Q: What does DD-r2SCANH with spin-orbit coupling give for melilite-type La2Be2GeO7?
A: The DD-r2SCANH minimum direct gap minus fundamental gap is 0.00 eV.

Task: estimate the HSE06, as a correction to r2SCAN+rVV10 result for a (001)-oriented surface of NaAlMo2O8 in C2/c (atoms: as cut, against: CdTe).
Answer: HSE06 depth of the valence band maximum below the vacuum level 7.52 eV and E_vac − EC (HSE06) 2.20 eV

Task: estimate the r2SCAN result for Cu2Au in P-3m1.
Answer: heat of formation 0.06 eV atom⁻¹

Task: estimate the r2SCAN result for a (001)-oriented surface of MgCdTe2 in P-4m2.
Answer: surface energy 0.37 J/m2

Task: estimate the r2SCAN result for Li24AgNb7O32 in R3m.
Answer: heat of formation -2.44 eV atom⁻¹

Task: estimate the r2SCAN result for PtAg3 in Pm-3m.
Answer: crystallographic density Dx 12.95 g/cm³, energy relative to competing phases 27 meV/atom, cohesive energy per atom 3.59 eV atom⁻¹ and DOS(EF) 0.30 per eV per atom

Task: estimate the r2SCAN result for a (100)-oriented surface of Mo2BeB in Amm2.
Answer: vacuum work function 3.62 eV

Task: estimate the r2SCAN result for Sc3IrO7 in C2221.
Answer: theoretical bandgap 0.43 eV

Task: estimate the r2SCAN+rVV10 result for a (100)-oriented surface of defect chalcopyrite ZnAl2Te4 (remark: about 0.4 eV less on a face of like energy).
Answer: electron affinity at the semilocal level 4.06 eV and ionisation energy I at the semilocal level 6.11 eV

Q: What does r2SCAN give for a dilute Sc impurity in B19 MoIr in Pmma?
A: The Sc solution enthalpy is -0.49 eV, the enthalpy of solution of Sc at saturation is 1.35 eV and the Sc-induced volume change per dopant atom is 3.8 Å^3.

Task: estimate the r2SCAN+rVV10 result for the (001) surface of chalcopyrite CdSnAs2 in I-42d.
Answer: surface energy 0.75 J/m2

Task: estimate the r2SCAN+rVV10 result for AgVAs2Se6 in P1 (remark: the magnetic order is undecided).
Answer: magnetic moment 0.20 μB per atom

Task: estimate the RPBE result for KAg2 in P63/mmc (compare: elements).
Answer: volume calculated with the RPBE functional 27.21 Å³ per atom and energy of formation E_f at the RPBE level -0.020 eV atom⁻¹

Task: estimate the HSE06 result for Cd4Te3S in P-43m.
Answer: theoretical bandgap 1.45 eV

Q: What does r2SCAN+rVV10 give for Hg5Se4S in P3m1?
A: The magnetic moment is 0.00 μB per atom.

Task: estimate the r2SCAN result for the (109) surface of Nb2W3Mo4 in I4/mmm.
Answer: vacuum work function 4.59 eV

Task: estimate the r2SCAN+rVV10 result for KBa2Pd in P-3m1.
Answer: compression modulus 9 GPa

Q: What does r2SCAN give for a (100)-oriented surface of MnCo2Ga8 in Cmmm?
A: The surface energy is 1.03 J/m2.

Task: estimate the vdW-DF3-opt2 result for Sc2NCl2 in P-3m1.
Answer: magnetic moment 0.00 μB per atom

Q: What does r2SCAN give for the phosphorus interstitial (P_i) in Pd6Al5 in Immm (remark: with the framework broken)?
A: The P binding energy (one added atom) is -0.48 eV.

Q: What does r2SCAN give for Mg2ZrSn in P4/mmm?
A: The crystallographic density Dx is 5.07 g/cm³, the energy relative to competing phases is 13 meV/atom, the cohesive energy per atom is 3.40 eV atom⁻¹ and the DOS(EF) is 0.38 per eV per atom.

Task: estimate the the study of a defect (r2SCAN+rVV10, against HSE06's band edges) result for O on Se's site in HgCd2Se3 in Cc.
Answer: energy of formation of the defect with the Fermi energy at the gap centre, in the growth limit that favours it 0.82 eV and formation energy of the defect on its preferred site (Fermi level at midgap, most favourable chemical potentials) 0.82 eV

Q: What does r2SCAN give for the magnesium interstitial (Mg_i) in YZr3N4 in Pm-3m (remark: sensitive to the k-mesh)?
A: The Mg binding energy (one added atom) is -7.68 eV and the voltage for inserting one magnesium atom is -3.84 V.

Q: What does r2SCAN give for a (310)-oriented surface of Ho2Ir3Ga9 in Cmcm?
A: The surface energy is 1.37 J/m2.